Computed values

With r2SCAN+rVV10, we obtain for monoclinic BaTlF5 in C2/c a bulk modulus of 83 GPa.
With r2SCAN meta-GGA, we obtain for Lu3CuO5 in P21/m a net magnetic moment of 0.0 μB/atom.
With r2SCAN meta-GGA, we obtain for trigonal Nb3CaNaTe3O18 in P-3m1 a volume of 13 Å³/atom.
With r2SCAN meta-GGA, we obtain for cubic Ni4Mn3Mg in Im-3m a density of 6.99 g/cm³, an energy above competing phases of 6 meV/atom, a cohesive energy of 4.00 eV/atom and a states at Fermi level of 0.36 per eV per atom.